Computed values

r2SCAN+rVV10//rev-vdW-DF2 predicts that the reaction CH3CH2CHCH2* → CH3CHCHCH2* + H* on Ir(100) (remark: not checked against measurements) has a reaction energy for separately adsorbed reactants and products of -0.77 eV. r2SCAN-D4/SMD//B3LYP-D4 predicts that the aqueous cleavage of the Si-P bond of SiH2(OH)-PH2 (a cluster model of phosphorus-doped silicon) by HF with H3O⁺ (associative mechanism, 3 additional explicit waters, preformed etchant complex at 1 mol/L) (remark: this method missed its lab check) has a Gibbs free energy of activation ΔG‡ at 25 °C for the greatest climb from the reactants or any previously reached minimum of 50.5 kJ/mol and a decadic logarithm of the Eyring–Polanyi rate per bond in s⁻¹ at 25 °C with the pre-formed etchant complex at 1 mol dm⁻³ of 3.9. ωB97X-D3(BJ) predicts that an intermediate of the gas-phase ligand exchange Pt(CH2CHCH2)2 + SiCl(CH3)3 → Pt(CH2CHCH2)Cl + Si(CH2CHCH2)(CH3)3 (singlet, whose only reacting bonds are the old Pt-C and the new Pt-Cl) has a Pt–C separation for the bond that undergoes scission in the reaction of 2.07 Å, a MBO(Pt–C) for the bond broken during the reaction of 1.00, a Si–Cl separation for the bond that undergoes scission in the reaction of 3.24 Å, a MBO(Si–Cl) for the bond broken during the reaction of 0.07, a Pt-Cl bond distance (bond that forms during the reaction) of 2.35 Å and a Mayer bond order of the Pt–Cl bond formed in the reaction of 0.73. r2SCAN with half a core hole predicts that a random O atom in amorphous InGaZnO4 (cooled at 3 K/ps) (defect-free) (remark: such values missed their lab check; a learned potential made the glass) has a mean O K-edge onset energy of the 3 sites coordinated by 1 Ga and 3 Zn (at a cross section of 0.25 Mb, 1 eV broadening, aligned to the experimental ZnO peak) of 532.39 eV, a mean O K-edge onset energy of the 5 sites coordinated by 2 In and 1 Ga (at a cross section of 0.25 Mb, 1 eV broadening, aligned to the experimental ZnO peak) of 531.68 eV, a mean O K-edge absorption onset over the 5 sites bonded to 2 In, 1 Ga and 1 Zn (cross-section threshold 0.25 Mb, 1 eV broadening, calibrated to the measured ZnO peak) of 532.11 eV, a mean O K-edge onset energy of the 3 sites coordinated by 2 In and 2 Zn (at a cross section of 0.25 Mb, 1 eV broadening, aligned to the experimental ZnO peak) of 531.53 eV and a mean O K-edge onset energy of the 3 sites coordinated by 3 In and 1 Zn (at a cross section of 0.25 Mb, 1 eV broadening, aligned to the experimental ZnO peak) of 531.44 eV. HSE06 on r2SCAN geometries predicts that an O atom (bonded to 1 In and 2 Ga; to 3 Ga without the defect; 1.89 Å from the defect) at an O vacancy (charge +2; the missing O was bonded to 2 In and 1 Ga; nearest metals In at 1.6 Å, Ga at 2.6 Å, In at 2.6 Å, Ga at 3.1 Å and Ga at 3.6 Å) in amorphous In-Ga oxide (In:Ga = 1:2) (remark: such values missed their lab check; a learned potential made the glass; includes a lasting rearrangement of the glass) has a ¹⁷O quadrupolar coupling constant C_Q of 7.33 MHz. r2SCAN+rVV10 gives a 3-atom indium nucleus on the clean RuAl(110) surface (prior to any reaction with the substrate) (remark: this method missed its lab check; the program warned about an electronic state; the slab's magnetism may be an artefact) an E_upright/heaped − E_flat of 1.42 eV. r2SCAN+rVV10 predicts that the reaction BH3(g) → BH2* + H* (dissociative adsorption; BH2 goes to the Ge atom and H to the Si atom) at the two atoms of one dimer (bare Si and bare Ge) on clean Si0.5Ge0.5(001)-2×1, strained to the lattice of Si (−2.0%) (2.36 nm² cell) (remark: one random arrangement of the alloy) has a change in activation energy on including ZPE, with the adsorbed state as the initial state of -0.05 eV, a zero-point correction to E_TS, with the separated reactants as the zero of energy of 0.05 eV and a zero-point energy correction to the adsorption energy before reaction of 0.10 eV. r2SCAN+rVV10 gives the band of the Hf-O stretch of O bonded to Hf and O (mixed with the bend of OH bonded to Hf and Si; 2 modes per cell) at the reacting site after the step O-HfCl3* + H2O2 → O-HfCl2(OOH)* + HCl (earlier: HfCl4 binds at O-H and loses Cl as HCl) on α-cristobalite SiO2(101) with 4.9 single silanols per nm² (1.6 nm² cell) (remark: such values missed their lab check in r2SCAN+rVV10; the product may have lower forms; less sure, as it couples to atoms that were held) an intensity-weighted band center in the harmonic approximation of 514 cm-1 and a harmonic freq. (deuterated, H → D) of 463 cm-1.